beta-zinc molybdate(001) surface, 9.7 Å thick layer; r²SCAN; surface energy 0.8 J/m²
In3Al2NAs3Sb (Cm); PBEsol; energy of mixing from Al5NAs3Sb and In5NAs3Sb in the Cm structure -48.19 meV/atom